Calculated properties

At the HSE06 level, a neutral As-on-Al antisite (site 2 of 2) in GaAl2BAs4 in R3m (32-atom cell) shows a computed energy of the lowest unoccupied state relative to the highest occupied state of 0.000 eV.

At the AM05 level, a neutral In interstitial in Ir3In7 in No. 229 (40 atoms/cell) shows a computed energy of the lowest unoccupied state relative to the highest occupied state of 0.000 eV.

At the GW (G0W0@r2SCAN) level, a neutral H interstitial defect in CsScHgF6 in No. 149 (27 atoms/cell) shows a computed energy of the lowest unoccupied state relative to the highest occupied state of 3.406 eV.

According to BEEF-vdW, a Sb-on-Se substitution (site 7 of 8) in HfZrSn2Se8 in No. 156 (1 in every 32 substituted) (remark: doubtful: the moment doesn't fit the electron count, so bands are partly filled on this k-mesh) has a computed energy of the lowest unoccupied state relative to the highest occupied state of 0.000 eV.

According to PBEsol+D3(BJ), a neutral missing Al atom (site 6 of 6) in Al6P2As3Sb in No. 25 (24 atoms/cell) has a computed energy of the lowest unoccupied state relative to the highest occupied state of 0.000 eV.

According to HSE06, a Si-on-Ga substitution in In3Ga2Sb5 in No. 8 (1 in every 6 substituted) (remark: doubtful: the cell isn't fully relaxed) has a computed energy of the lowest unoccupied state relative to the highest occupied state of 0.000 eV.

According to PBEsol, Mn substituting for Ru in SrRu2O6 in P-31m (1 in 6) (remark: doubtful: the moment doesn't fit the electron count, so bands are partly filled on this k-mesh) has a computed energy of the lowest unoccupied state relative to the highest occupied state of 0.000 eV.

According to HSE06, a neutral Cs vacancy in Cs2TlTiCl6 in R-3 (30-atom cell) has a computed energy of the lowest unoccupied state relative to the highest occupied state of 0.246 eV, a net μ_spin per cell of 2 μB and a max. atomic spin moment ms of 0.893 μB.

According to HSE06, a neutral Al vacancy (site 2 of 6) in YInAl6N8 in Pm (32-atom cell) has a computed energy of the lowest unoccupied state relative to the highest occupied state of 1.540 eV, a net μ_spin per cell of 1 μB and a max. atomic spin moment ms of 0.536 μB.

At the HSE06 level, a Bi-on-Ge substitution in Si2GeSn in No. 164 (1 in every 8 substituted) shows a computed energy of the lowest unoccupied state relative to the highest occupied state of 0.000 eV.

According to PBEsol, a S-on-O substitution (site 1 of 4) in MgNiP2O7 in No. 5 (1 in every 21 substituted) has a computed energy of the lowest unoccupied state relative to the highest occupied state of 1.193 eV.

At the r2SCAN+D3(BJ)-ATM level, a neutral missing Hf atom (14-fold site) in Hf4O in No. 148 (30 atoms/cell) (remark: doubtful: the moment doesn't fit the electron count, so bands are partly filled on this k-mesh) shows a computed energy of the lowest unoccupied state relative to the highest occupied state of 0.000 eV.

According to LDA, Pb4SSe3 in No. 44 has a computed energy of the lowest unoccupied state relative to the highest occupied state of 0.119 eV.

According to optB88-vdW, Sb substituting for S in HfS2 in I41/amd (1 in 16) has a computed energy of the lowest unoccupied state relative to the highest occupied state of 0.000 eV.

At the HSE06 level, a Br-on-Se substitution in KCuSe in No. 194 (1 in every 8 substituted) shows a computed energy of the lowest unoccupied state relative to the highest occupied state of 0.000 eV.

At the r²SCAN level, a neutral missing Sb atom (site 6 of 7) in GaAl6Sb7 in No. 160 (42 atoms/cell) shows a computed energy of the lowest unoccupied state relative to the highest occupied state of 0.000 eV.

According to HSE06, a Mg-on-Fe substitution in Cs4Fe2O5 in No. 15 (1 in every 8 substituted) (remark: not the ground state) has a computed energy of the lowest unoccupied state relative to the highest occupied state of 1.680 eV, a net μ_spin per cell of 34 μB and a max. atomic spin moment ms of 3.865 μB.

At the vdW-DF-cx level, a Bi-on-Sb substitution (site 6 of 6) in Sb6Se2Te7 in No. 1 (1 in every 12 substituted) shows a computed energy of the lowest unoccupied state relative to the highest occupied state of 0.098 eV.

According to HSE06, Bi substituting for Sn in Sn6SiO8 in F-43m (16.7% Bi) has a computed energy of the lowest unoccupied state relative to the highest occupied state of 0.401 eV, a net μ_spin per cell of 0.999 μB and a max. atomic spin moment ms of 0.368 μB.

According to DD-RSH-CAM, Sb substituting for Si in Mg2SiO4 in Cmc21 (1 in 6) has a computed energy of the lowest unoccupied state relative to the highest occupied state of 3.222 eV, a net μ_spin per cell of 1 μB and a max. atomic spin moment ms of 0.331 μB.

At the HSE06 level, Si substituting for Ga (site 1 of 3) in Sc2In3Ga3N8 in P3m1 (1 in 12) shows a computed energy of the lowest unoccupied state relative to the highest occupied state of 0.000 eV.

At the HSE06 level, Sb substituting for S (next to 1 Hg and 3 Zn) in Cd2HgZn3S6 in P3m1 (1 in 18) shows a computed energy of the lowest unoccupied state relative to the highest occupied state of 0.000 eV.

At the HSE06 level, a neutral Mg-on-Se antisite (site 2 of 4) in Mg3Cd3Se4Te2 in P3m1 (48-atom cell) shows a computed energy of the lowest unoccupied state relative to the highest occupied state of 0.000 eV.

According to AM05, a neutral missing Sb atom (site 2 of 3) in Ga6AsSb5 in No. 146 (24 atoms/cell) has a computed energy of the lowest unoccupied state relative to the highest occupied state of 0.000 eV.